{"formula": "sodium zinc phosphate", "sg": "P2₁/c", "case": "Hᵢ defect, in the growth limit that most favours this defect", "xc": "r2SCAN with HSE06 band edges", "defect formation energy ΔHD,q (q = +1, EF = EV) [eV]": -1.70, "defect formation energy ΔHD,q (q = 0, EF = EV) [eV]": 2.99, "defect formation energy ΔHD,q (q = -1, EF = EV) [eV]": 6.46}